DFT results

According to MACE-MPA-0 (machine-learned potential), trigonal BaCoO2(10-10) surface (P3_121) (film thickness 6.6 Å) has an E_surf of 0.8 J m⁻². At the OFR2 level, a neutral vacancy on the Cu sublattice (V(Cu)) (10-fold site) in monoclinic YNi4Cu8 (C2/m) (26-atom supercell, referenced to the pure elements) (remark: doubtful: it includes the strain energy of another functional's geometry) shows a defect formation energy of 1.4 eV.